At the GGA-PBEsol level, SrMnSi (P4/nmm) shows a net magnetization of 0.7 μB/atom.
According to r²SCAN, the Nb2MnSi2 (100) surface (P4/mbm) (6.3 Å slab) (remark: not the ground state) has a net magnetization of 0.4 μB/atom.
At the HISS level, the Pt2NiAg (11-20) surface (R-3m) (6.8 Å slab) (remark: doubtful: the run may have ended in a false, metastable or unconverged electronic or spin state) shows a net magnetization of 0.4 μB/atom.
According to HSE, a (100)-cut slab of Mn3Ga2Al2 (≈8-Å-thick layer, indices in the ordered crystal's lattice basis) has a net magnetization of 1.4 μB/atom.
At the HSE level, the (11-20) surface of Pt3Ni (R-3m) (5.4 Å film) shows a net magnetization of 0.7 μB/atom.
According to LDA+U, a sheet of CoS2O6F2 (P-3) (2 layers) has a net magnetization of 0.3 μB/atom.
At the GGA-PBEsol level, the (10-10) surface of NbMnAs (P-62m) (5.6 Å film) (remark: not the ground state) shows a net magnetization of 0.8 μB/atom.
At the r²SCAN level, MnAl (Pm-3m) shows a net magnetization of 1.6 μB/atom.